Calculated properties

Calculations on Hg₂Cd₈TeS₃Se₆ (space group #6) with HSE06 hybrid DFT (remark: doubtful: it includes the strain energy of another functional's geometry) yield an energy of mixing from Cd4HgS2Se3 and Cd4HgTe2Se3 in the R3m structure of 3.227 meV/atom.